Simulation summary

1. HfTaW2 (space group R3m): a learned potential, quasi-harmonic to first order, on a structure that the potential relaxed and DFT didn't mean linear thermal expansion at 300 K by a learned potential 4.8 10⁻⁶/K, mean linear thermal expansion from 300 to 1000 K by a learned potential 5.0 10⁻⁶/K, mean Grüneisen parameter at 300 K by a learned potential 1.45, thermal pressure coefficient at 300 K by a learned potential 3.16 MPa/K, thermal expansion along a at 300 K by a learned potential 5.1 10⁻⁶/K, thermal expansion along b at 300 K by a learned potential 5.1 10⁻⁶/K
2. Bi2MnTe4 (space group R-3m): r2SCAN+rVV10 net moment 0.00 μB/atom
3. SiAs2S5 (space group C2): r2SCAN+rVV10 volume 25.5 Å³/atom
4. Co3MnTa4Te8 (space group P3m1), double counting: fixed, bands: r2scan, kelvin: 600: r2SCAN+DMFT at 600 K with a fixed double counting magnetic ions' share of the states at the poorer edge of the gap by DMFT, taken as 0 if there is no gap or a wide band sets it 0.00 %
5. Be4P2Te (space group P4_2/nmc): r2SCAN+rVV10 net moment 0.00 μB/atom
6. Y2AgIn2 (space group P2_1/m): DFT (r2SCAN) net moment 0.00 μB/atom
7. TiSbCO5 (space group C2/m): r2SCAN+U+rVV10 volume 14.0 Å³/atom
8. BaIrTe3 (space group Pnma): r2SCAN+rVV10 energy of formation -0.91 eV/atom
9. NiCr2S4 (space group C2/m): DFT (r2SCAN) energy of formation -0.90 eV/atom
10. Ba2Mn3CuGe4 (space group P4/nmm): DFT (r2SCAN) net moment 0.00 μB/atom
11. Tb2Ru2O7 (space group Fd-3m): r2SCAN+U (remark: 4f levels left out) calculated band gap 1.48 eV
12. Zn3BN3 (space group P-6): DFT (r2SCAN) net moment 0.00 μB/atom
13. CaAuO2 (space group Pmmm), nonmagnetic calculation: DFT (r2SCAN) energy of formation -1.74 eV/atom
14. Ac2O2Se (space group P6_3/mmc): r2SCAN+rVV10 calculated least direct gap 2.49 eV
15. CsSc3In3(NO2)F20 (space group P-1): DFT (r2SCAN) shear modulus 20 GPa, Young's modulus 48 GPa
16. YZrIrO6 (space group I4mm): DFT (r2SCAN) energy of formation -2.49 eV/atom